Sb(BF4)F4 [Cmcm] | r2SCAN+rVV10 | density: 3.68 g/cm³ | energy above competing phases: 39 meV/atom | cohesive energy: 4.21 eV/atom
ordered Zr₀.₅Ti₁.₅CrMn₃ [P3m1] | r2SCAN | density: 6.31 g/cm³ | energy above competing phases: 28 meV/atom | cohesive energy: 3.93 eV/atom | states at Fermi level: 0.82 per eV per atom
MnSe₃Zr [R3c] | r2SCAN+rVV10 | density: 5.44 g/cm³ | energy above competing phases: 84 meV/atom | cohesive energy: 4.74 eV/atom
CrGe₄ [I4/mmm] | r2SCAN | density: 6.34 g/cm³ | energy above competing phases: 157 meV/atom | cohesive energy: 3.65 eV/atom | states at Fermi level: 0.38 per eV per atom
Fe3PtB2 [Amm2] | r2SCAN+rVV10 | density: 10.62 g/cm³ | energy above competing phases: 79 meV/atom | cohesive energy: 5.80 eV/atom | states at Fermi level: 0.57 per eV per atom
N₅ScTi₃ [Cm] | r2SCAN | density: 4.18 g/cm³ | cohesive energy: 6.40 eV/atom
CuLiMg₃Se₄ [P4̄3m], no spin | r2SCAN | density: 3.58 g/cm³ | cohesive energy: 3.51 eV/atom
LaNbS₄ [P2/c] | r2SCAN+rVV10 | density: 4.27 g/cm³ | energy above competing phases: 60 meV/atom | cohesive energy: 5.53 eV/atom
AgBiCu [P6₃/mmc] | r2SCAN+rVV10 | density: 10.89 g/cm³ | energy above competing phases: 274 meV/atom | cohesive energy: 3.01 eV/atom | states at Fermi level: 0.32 per eV per atom
MgNb2RuSe6 [C2/m] | r2SCAN | density: 6.00 g/cm³ | energy above competing phases: 80 meV/atom | cohesive energy: 4.51 eV/atom
Fe₃Sc₂Si₃ [C2/m] | r2SCAN | density: 4.83 g/cm³ | energy above competing phases: 45 meV/atom | cohesive energy: 5.04 eV/atom | states at Fermi level: 0.33 per eV per atom
anatase-type zirconia [I4₁/amd] | r2SCAN | density: 4.75 g/cm³ | energy above competing phases: 48 meV/atom | cohesive energy: 7.48 eV/atom [observed: ZrO2 (monoclinic, P21/c): cohesive energy 7.63 eV per atom (atomization enthalpy at 298 K, thermochemical cycle); ZrO2 (phase not stated): density 6.1 g/cm³ (structural zirconia ceramic)]
ordered Mg₀.₂₅Hg₀.₇₅O [C2/m] | r2SCAN+rVV10 | density: 10.02 g/cm³ | energy above competing phases: 58 meV/atom | cohesive energy: 2.96 eV/atom
ordered AlW₀.₅Mo₀.₅O₂Cl₄ [C2/m] | r2SCAN+U+rVV10 | density: 3.79 g/cm³ | energy above competing phases: 78 meV/atom
Cu₂MoO₆ [Pbcn] | r2SCAN+rVV10 | density: 5.88 g/cm³ | energy above competing phases: 111 meV/atom | cohesive energy: 4.69 eV/atom
Al₂MoTe₄ [P1̄] | r2SCAN+rVV10 | density: 5.29 g/cm³ | energy above competing phases: 10 meV/atom | cohesive energy: 3.80 eV/atom
Zr3Se5 [Cmc21] | r2SCAN+rVV10 | density: 5.77 g/cm³ | energy above competing phases: 0 meV/atom | cohesive energy: 5.52 eV/atom | states at Fermi level: 0.47 per eV per atom
PdSe₆Ta₂ [C2/m] | rev-vdW-DF2 | density: 7.83 g/cm³ | energy above competing phases: -11 meV/atom | states at Fermi level: 0.18 per eV per atom
MoNbO₆Sr₂ [P4/mbm] | r2SCAN | density: 5.92 g/cm³ | energy above competing phases: 15 meV/atom | cohesive energy: 6.17 eV/atom | states at Fermi level: 0.12 per eV per atom
Ga2WN4 [R-3], no spin | r2SCAN | density: 6.56 g/cm³ | cohesive energy: 5.17 eV/atom
H₆IrMgNa [P4̄3m] | r2SCAN | density: 5.04 g/cm³ | energy above competing phases: -45 meV/atom | cohesive energy: 3.13 eV/atom
GeMnMo [Pnma] | PBEsol | density: 9.07 g/cm³ | energy above competing phases: 76 meV/atom | states at Fermi level: 0.70 per eV per atom
ErFe₄Si₂ [Pnnm] | r2SCAN | density: 7.57 g/cm³ | energy above competing phases: 15 meV/atom | states at Fermi level: 0.41 per eV per atom
Cr3Ni3Pd [I4mm] | r2SCAN | density: 8.43 g/cm³ | energy above competing phases: 39 meV/atom | cohesive energy: 4.08 eV/atom | states at Fermi level: 0.85 per eV per atom